AlCu (P63/mmc, no. 194) by PBEsol => lattice constant a 2.750 Å, lattice constant c 8.089 Å
ordered W0.5Mo0.5Al3 (P-1, no. 2) by PBE => lattice constant a 3.683 Å, lattice constant b 4.969 Å, lattice constant c 7.508 Å, density 6.008 g/cm³, mean distance to the nearest neighbour 2.709 Å, mean distance from W to its 12 nearest neighbours 2.790 Å